DFT results

ωB97M(2)//PBE0-D3(BJ) predicts that the gas-phase reaction SnMe3(nBu) → SnMe3 + nBu has a DH_298 (bond dissociation enthalpy) of 284.6 kJ/mol.
harmonic transition-state theory on RPBE//rev-vdW-DF2 predicts that the reaction Ta(CH₃)Br₄* + H* → TaBr₄* + CH₄* on Al-terminated Al₃Ta(110) has a base-10 logarithm of the per-site reverse rate constant in s⁻¹ at 300 °C and unit coverages of -8.8.
r2SCAN+rVV10 gives the reaction Zn(OiPr)* + F* → Zn vacancy + ZnF(OiPr)(g) at a top Zn atom (originally bonded to 4 F and 1 O) on fluorinated (101̄0) facet of wurtzite-phase ZnO carrying 11.9 F per square nanometre (1.34 nm² slab cell) (remark: not checked against measurements; the surface is metastable, as it has a lower form) an etch product desorption energy of 3.32 eV.
ωB97X-D3(BJ) gives the gas-phase reaction Ru(C2H5)Cp(CO)2 + SiH3OH → Ru(OSiH3)Cp(CO)2 + C2H6 (second reactant: a molecular model of a lone silanol, in its smallest model; surface modeled: silica) a change in entropy from reactants to products at 298 K and 1 bar of -14.5 J/(mol K) and a zero-point energy correction to the reaction enthalpy of 0.4 kJ/mol.